formula & case & method & remark & result \\
\hline
the aqueous oxidation of the Si-Si bond of SiH2(OH)-Si(OH)3 (a cluster model of silicon) by H2O2 & 3 further explicit waters, etchant at 1 mol/L, multistep oxidation & ωB97M-V/C-PCM//B3LYP-D4 & this method missed its lab check; in ωB97M-V/SMD it lies below a neighboring minimum, so is no barrier from that side & ΔG(separated reactants → TS1) for Si-O formation with 2 H transfers at 25 °C 80.6 kJ mol⁻¹ \\
reaction in which H$_{2}$O$_{2}$ oxidizes the Si–Ge bond of Si(OSiH$_{3}$)$_{3}$-GeH$_{3}$, a molecular model of SiGe underneath its native oxide, in water & 3 further explicit waters, etchant at 1 mol/L, multistep oxidation & ωB97M-V/SMD//B3LYP-D4 & this method missed its lab check; in ωB97M-V/SMD it lies below a neighboring minimum, so is no barrier from that side & ΔG(separated reactants → TS1) for Si-O formation with 4 H transfers at 25 °C 99.4 kJ mol⁻¹ \\
Si-C bond-breaking step in wet etching of low-k SiCOH (modeled by the SiF$_{3}$-CH$_{3}$ cluster) by aqueous HF$_{2}$⁻ & 6 further explicit waters, etchant at 1 mol/L, associative path & r2SCAN-D4/SMD//B3LYP-D4 & this method missed its lab check; no saddle was found, so a constrained structure stands in for it & Gibbs free energy of the first transition state (Si-F bond formation and H transfer) relative to the separated reactants at 25 °C 40.9 kJ mol⁻¹ \\
the aqueous cleavage of the Si-Ge bond of SiH2(GeH3)-GeH3 (a cluster model of SiGe) by HCl & 3 further explicit waters, etchant at 1 mol/L, its parts already together, direct path with no adduct & ωB97M-V/SMD//B3LYP-D4 & this method missed its lab check; no saddle was found, so a constrained structure stands in for it & free energy of TS1 (forming Si-Cl, breaking Si-Ge) relative to isolated reactants at 25 °C 111.2 kJ mol⁻¹ \\
aqueous Ge-O scission with H$_{2}$O$_{2}$ as the etching species (no O-O cleavage, GeF$_{3}$-OGe(OH)$_{3}$ cluster for GeO$_{2}$) & 3 further explicit waters, etchant at 1 mol/L, associative path & ωB97M-V/C-PCM//B3LYP-D4 & this method missed its lab check; no saddle was found, so a constrained structure stands in for it; in ωB97M-V/SMD it lies below a neighboring minimum, so is no barrier from that side & G(TS1) − G(separated reactants) for Ge–O formation at 25 °C 30.5 kJ mol⁻¹ \\
rupture of the Si–N linkage upon HF$_{2}$⁻ attack on SiF$_{3}$–NH$_{2}$ (a molecular model of silicon nitride) in aqueous media & 3 further explicit waters, etchant at 1 mol/L, associative path & DLPNO-CCSD(T)/CBS//B3LYP-D4 plus ωB97M-V/SMD solvation & this method missed its lab check; no saddle was found, so a constrained structure stands in for it & G(TS1) − G(separated reactants) for Si–F formation at 25 °C 33.4 kJ mol⁻¹ \\
aqueous Si-Ge scission with F⁻ as the etching species (Si(GeH$_{3}$)$_{2}$F-GeH$_{3}$ cluster for SiGe) & 3 further explicit waters, etchant at 1 mol/L, associative path & r2SCAN-D4/SMD//B3LYP-D4 & this method missed its lab check; no saddle was found, so a constrained structure stands in for it; in ωB97M-V/SMD it lies below a neighboring minimum, so is no barrier from that side & G(TS1) − G(separated reactants) for Si–F formation at 25 °C 32.8 kJ mol⁻¹; Gibbs free energy of TS3 (Si-O bond formation) relative to the separated reactants at 25 °C 48.9 kJ mol⁻¹ \\
water-induced Si–Si bond scission in the Si(OH)$_{3}$-SiH$_{3}$ cluster model of silicon in aqueous solution & 2 further explicit waters, in pure water, associative path & ωB97M-V/SMD//B3LYP-D4 & this method missed its lab check; in ωB97M-V/SMD it lies below a neighboring minimum, so is no barrier from that side & ΔG(separated reactants → TS1) for Si-O formation with 2 H transfers at 25 °C 95.1 kJ mol⁻¹; free energy of the hydrogen-transfer transition state TS2 with respect to the isolated reactants at 25 °C 91.2 kJ mol⁻¹; fourth transition-state free energy with respect to infinitely separated reactants (hydrogen transfer, 25 °C) 85.3 kJ mol⁻¹ \\
aqueous-phase rupture of the Ge–O linkage in GeF$_{3}$-OSiH$_{3}$, a cluster mimicking the oxide on SiGe, by the OH⁻ anion & 3 further explicit waters, etchant at 1 mol/L, associative path & ωB97M-V/C-PCM//B3LYP-D4 & this method missed its lab check; no saddle was found, so a constrained structure stands in for it; in ωB97M-V/SMD it lies below a neighboring minimum, so is no barrier from that side & Gibbs free energy of the first transition state (Ge-O bond formation and H transfer) relative to the separated reactants at 25 °C 35.7 kJ mol⁻¹ \\
the aqueous oxidation of the Ge-Si bond of GeH(SiH3)F-SiH3 (a cluster model of SiGe) by H2O2 & 3 further explicit waters, etchant at 1 mol/L, multistep oxidation & PBE0-D3(BJ)/SMD//B3LYP-D4 & this method missed its lab check; in ωB97M-V/SMD it lies below a neighboring minimum, so is no barrier from that side & ΔG(separated reactants → TS1) for Si-O formation with 2 H transfers at 25 °C 67.1 kJ mol⁻¹ \\
the aqueous cleavage of the Si-Si bond of SiF3-SiH3 (a cluster model of silicon) by F⁻ & 3 further explicit waters, etchant at 1 mol/L, associative path & ωB97M-V/SMD//B3LYP-D4 & this method missed its lab check; no saddle was found, so a constrained structure stands in for it; in ωB97M-V/SMD it lies below a neighboring minimum, so is no barrier from that side & G(TS1) − G(separated reactants) for Si–F formation at 25 °C 31.6 kJ mol⁻¹ \\
wet chemical oxidation of the Ge-Sn bond in GeSn (cluster model GeF$_{3}$-SnH$_{3}$) by aqueous H$_{2}$O$_{2}$ & 3 further explicit waters, etchant at 1 mol/L, multistep oxidation & LC-ωPBE-D3(BJ)/SMD//B3LYP-D4 & this method missed its lab check; the vibrations don't confirm a saddle & G(TS1) − G(separated reactants) for Sn–O formation at 25 °C 42.7 kJ mol⁻¹ \\
Ge–Sn bond cleavage in GeH$_{3}$-SnH$_{3}$ (a cluster model of GeSn) by HF$_{2}$⁻ in aqueous solution & 3 further explicit waters, etchant at 1 mol/L, direct path with no adduct & ωB97M-V/SMD//B3LYP-D4 & this method missed its lab check; no saddle was found, so a constrained structure stands in for it & free energy of TS1 (forming Ge-F, breaking Ge-Sn) relative to isolated reactants at 25 °C 119.7 kJ mol⁻¹; ΔG of TS2 vs. separated reactants (Ge–O formation, 25 °C) 119.2 kJ mol⁻¹ \\
cleavage of the Ge–Si bond by HF in water for the Ge(OH)$_{3}$-SiH$_{3}$ cluster model of SiGe & 3 further explicit waters, etchant at 1 mol/L, associative path & ωB97M-V/C-PCM//B3LYP-D4 & this method missed its lab check; in ωB97M-V/SMD it lies below a neighboring minimum, so is no barrier from that side & ΔG(separated reactants → TS1) for Ge-F formation with 2 H transfers at 25 °C 44.4 kJ mol⁻¹; Gibbs free energy of TS2 (Ge–Si bond cleavage) relative to the separated reactants at 25 °C 173.2 kJ mol⁻¹; Gibbs energy ΔG of transition state 3 (involving 2 hydrogen transfers) at 25 °C referenced to the reactants at infinite separation 178.1 kJ mol⁻¹ \\
H$_{2}$SO$_{4}$-promoted Si–O hydrolysis in water of Si(OSiH$_{3}$)$_{2}$(CH$_{3}$)-OSiH$_{3}$ (a cluster model of low-k organosilicate glass) & 3 further explicit waters, etchant at 1 mol/L, its parts already together, associative path & ωB97M-V/SMD//B3LYP-D4 & this method missed its lab check; in ωB97M-V/SMD it lies below a neighboring minimum, so is no barrier from that side & ΔG(separated reactants → TS1) for Si-O formation with 2 H transfers at 25 °C 81.7 kJ mol⁻¹ \\
SiH-NH + HF/H$_{3}$O⁺ reaction (aq, Si–N cleavage, corner site of the Si$_{4}$(NH)$_{6}$ cage model of silicon nitride, other corners bearing H) & 3 further explicit waters, etchant at 1 mol/L, its parts already together, associative path & LC-ωPBE-D3(BJ)/SMD//B3LYP-D4 & this method missed its lab check; in ωB97M-V/SMD it lies below a neighboring minimum, so is no barrier from that side & ΔG(separated reactants → TS1) for Si-F formation with 3 H transfers at 25 °C -30.0 kJ mol⁻¹; Gibbs free energy of TS2 (Si–N bond cleavage) relative to the separated reactants at 25 °C -92.3 kJ mol⁻¹ \\
Si–O bond scission in Si(OH)$_{3}$-OSiH$_{3}$, a molecular model of SiO$_{2}$, via acidic hydrolysis with H$_{3}$O⁺ in water & 1 further explicit water, etchant at 1 mol/L, associative path & LC-ωPBE-D3(BJ)/SMD//B3LYP-D4 & this method missed its lab check; in ωB97M-V/SMD it lies below a neighboring minimum, so is no barrier from that side; with so few waters the separated reactants lie too high, so the etchant seems too reactive & Gibbs free energy of the first transition state (Si-O bond formation and H transfer) relative to the separated reactants at 25 °C 73.3 kJ mol⁻¹; ΔG(TS2, Si–O cleavage + H transfer) vs. separated reactants at 25 °C 78.2 kJ mol⁻¹ \\
Ge–Si bond cleavage in GeF$_{3}$-SiH$_{3}$ (a cluster model of SiGe) by OH⁻ in aqueous solution & 3 further explicit waters, etchant at 1 mol/L, associative path & r2SCAN-D4/SMD//B3LYP-D4 & this method missed its lab check; no saddle was found, so a constrained structure stands in for it; in ωB97M-V/SMD it lies below a neighboring minimum, so is no barrier from that side & Gibbs free energy of the first transition state (Ge-O bond formation and H transfer) relative to the separated reactants at 25 °C 28.3 kJ mol⁻¹ \\
hydrolysis of the Ge-Ge bond in GeH$_{2}$F-GeH$_{3}$ (a cluster model of germanium) in aqueous solution & 3 further explicit waters, in pure water, associative path & ωB97M-V/C-PCM//B3LYP-D4 & this method missed its lab check; in ωB97M-V/SMD it lies below a neighboring minimum, so is no barrier from that side & ΔG(separated reactants → TS1) for Ge-O formation with 2 H transfers at 25 °C 90.3 kJ mol⁻¹; ΔG(separated reactants → H-transfer TS3) at 25 °C 141.2 kJ mol⁻¹ \\
water-induced silicon–oxygen bond rupture in a cluster model of P2O5–SiO2 glass, Si(OH)$_{3}$-OPO(OH)$_{2}$, in aqueous media & 3 further explicit waters, in pure water, associative path & r2SCAN-D4/SMD//B3LYP-D4 & this method missed its lab check; in ωB97M-V/SMD it lies below a neighboring minimum, so is no barrier from that side & G(TS1) − G(separated reactants) for Si–O formation at 25 °C 7.8 kJ mol⁻¹ \\
oxidation of the Ge-H bond in the SiGe cluster model GeH(SiH$_{3}$)F-H by aqueous peracetic acid & 3 further explicit waters, etchant at 1 mol/L, multistep oxidation & ωB97M-V/C-PCM//B3LYP-D4 & this method missed its lab check; no saddle was found, so a constrained structure stands in for it & G(TS1) − G(separated reactants) for Ge–O formation at 25 °C 33.8 kJ mol⁻¹ \\
combined attack of H$_{3}$PO$_{4}$(aq) and H$_{3}$O⁺(aq) that cleaves the Si–N bond in silicon nitride modeled as the cluster Si(NHSiH$_{3}$)$_{3}$-NH$_{2}$ & 3 further explicit waters, etchant at 1 mol/L, its parts already together, associative path & ωB97M-V/SMD//B3LYP-D4 & this method missed its lab check; in ωB97M-V/SMD it lies below a neighboring minimum, so is no barrier from that side & G(TS1) − G(separated reactants) for Si–O formation at 25 °C -10.2 kJ mol⁻¹ \\
Ge–Si bond cleavage in Ge(SiH$_{3}$)$_{2}$(OH)-SiH$_{3}$ (a cluster model of SiGe) by OH⁻ in aqueous solution & 3 further explicit waters, etchant at 1 mol/L, direct path with no adduct & PBE0-D3(BJ)/SMD//B3LYP-D4 & this method missed its lab check; no saddle was found, so a constrained structure stands in for it & Gibbs free energy of the first transition state (Ge–O formation, Ge–Si cleavage and H transfer) relative to the separated reactants at 25 °C 92.4 kJ mol⁻¹ \\
hydrolysis of the Ge–Ge bond in the SiGe cluster model Ge(SiH$_{3}$)$_{2}$(OH)-GeH$_{3}$ in aqueous solution & 3 further explicit waters, in pure water, associative path & PBE0-D3(BJ)/SMD//B3LYP-D4 & this method missed its lab check; in ωB97M-V/SMD it lies below a neighboring minimum, so is no barrier from that side & Gibbs free energy of the first transition state (Ge-O bond formation and H transfer) relative to the separated reactants at 25 °C 121.4 kJ mol⁻¹; ΔG(separated reactants → H-transfer TS3) at 25 °C 129.7 kJ mol⁻¹; fourth transition-state free energy with respect to infinitely separated reactants (hydrogen transfer, 25 °C) 127.1 kJ mol⁻¹ \\
wet chemical oxidation of the Si-Ge bond in SiGe (cluster model SiH(OH)$_{2}$-GeH$_{3}$) by aqueous H$_{2}$O$_{2}$ & 3 further explicit waters, etchant at 1 mol/L, multistep oxidation & LC-ωPBE-D3(BJ)/SMD//B3LYP-D4 & this method missed its lab check; in ωB97M-V/SMD it lies below a neighboring minimum, so is no barrier from that side & Gibbs free energy of the first transition state (Si-O bond formation and H transfer) relative to the separated reactants at 25 °C 77.6 kJ mol⁻¹; G$_{rel}$ of the 2nd TS (2 H transfers, T = 25 °C, zero at isolated reactants) 73.2 kJ mol⁻¹ \\
aqueous Si–Si oxidation with HO$_{2}$⁻ as the oxidant at the Si(OH)F-Si edge unit of a Si(100) cluster model (ten-atom Si cage, dangling bonds saturated with hydrogen) & 3 further explicit waters, etchant at 1 mol/L, multistep oxidation & ωB97M-V/SMD//B3LYP-D4 & this method missed its lab check; no saddle was found, so a constrained structure stands in for it & G(TS1) − G(separated reactants) for Si–O formation at 25 °C 14.4 kJ mol⁻¹ \\
Ge(OGeH$_{3}$)(OH)$_{2}$–OGeH$_{3}$ + H2O (aqueous Ge–O cleavage, GeO$_{2}$ cluster model) & 3 further explicit waters, in pure water, associative path & LC-ωPBE-D3(BJ)/SMD//B3LYP-D4 & this method missed its lab check; in ωB97M-V/SMD it lies below a neighboring minimum, so is no barrier from that side & G(TS1) − G(separated reactants) for Ge–O formation at 25 °C 37.4 kJ mol⁻¹; G$_{rel}$ of the 2nd TS (2 H transfers, T = 25 °C, zero at isolated reactants) 62.6 kJ mol⁻¹; ΔG(separated reactants → H-transfer TS3) at 25 °C 63.1 kJ mol⁻¹ \\
Ge–Ge scission by F⁻ in aqueous media (germanium modeled as the GeF$_{3}$–GeH$_{3}$ cluster) & 3 further explicit waters, etchant at 1 mol/L, associative path & LC-ωPBE-D3(BJ)/SMD//B3LYP-D4 & this method missed its lab check; no saddle was found, so a constrained structure stands in for it; in ωB97M-V/SMD it lies below a neighboring minimum, so is no barrier from that side & G(TS1) − G(separated reactants) for Ge–F formation at 25 °C 37.6 kJ mol⁻¹ \\
Si–Br bond-breaking reaction between the F⁻ anion and SiH$_{3}$-Br with water as solvent & 3 further explicit waters, etchant at 1 mol/L, associative path & ωB97M-V/C-PCM//B3LYP-D4 & this method missed its lab check; no saddle was found, so a constrained structure stands in for it; in ωB97M-V/SMD it lies below a neighboring minimum, so is no barrier from that side & G(TS1) − G(separated reactants) for Si–F formation at 25 °C 32.0 kJ mol⁻¹ \\
aqueous cleavage of the Si-Cl bond of Si(OSiH3)3-Cl (a cluster model of SiO2 with leftover Cl) by F⁻ & 3 further explicit waters, etchant at 1 mol/L, associative path & PBE0-D3(BJ)/SMD//B3LYP-D4 & this method missed its lab check; in ωB97M-V/SMD it lies below a neighboring minimum, so is no barrier from that side & G(TS1) − G(separated reactants) for Si–F formation at 25 °C 47.8 kJ mol⁻¹ \\
cleavage of the Ge–Si bond by HF in water for the GeH(OH)$_{2}$-SiH$_{3}$ cluster model of SiGe & 3 further explicit waters, etchant at 1 mol/L, associative path & LC-ωPBE-D3(BJ)/SMD//B3LYP-D4 & this method missed its lab check; in ωB97M-V/SMD it lies below a neighboring minimum, so is no barrier from that side & ΔG(separated reactants → TS1) for Ge-F formation with 2 H transfers at 25 °C 47.8 kJ mol⁻¹; Gibbs energy ΔG of transition state 3 (involving 2 hydrogen transfers) at 25 °C referenced to the reactants at infinite separation 157.9 kJ mol⁻¹ \\
hydrolytic cleavage of Si–H by liquid water in the Si(GeH$_{3}$)$_{3}$–H cluster representing SiGe & 3 further explicit waters, in pure water, associative path & ωB97M-V/SMD//B3LYP-D4 & this method missed its lab check; in ωB97M-V/SMD it lies below a neighboring minimum, so is no barrier from that side & ΔG(separated reactants → TS1) for Si-O formation with 2 H transfers at 25 °C 116.6 kJ mol⁻¹ \\